Si DB with Si_2O backbonding near the interface of HfO$_{2}$/SiO$_{2}$/Si(001), 0.5 Å into the Si from interface 4, the lower (001) face of Si against SiO2, total charge +1, reaction: Si-F → bare Si + F in a nearby bond by HISS (remark: one path at one site in one model; not checked against measurements) -> energy of the transition state relative to the neutral passivated site alone and a hole at the valence edge of Si 2.81 eV, energy of the final state relative to the neutral passivated site alone and a hole at the valence edge of Si 1.44 eV